DFT results

Compound & Symmetry & Theory & Result \\
\hline
BaRuF$_6$ & P$\bar{1}$ & r2SCAN & N$_V$ (300 K) 1.6e+21 cm^-3; energy offset to the valence-band maximum of the other spin channel 0.72 eV \\
BiFeO$_4$ & I4$_1$/a & HSE06 & calculated lowest direct bandgap 1.02 eV; calculated E$_g$^SOC 1.02 eV \\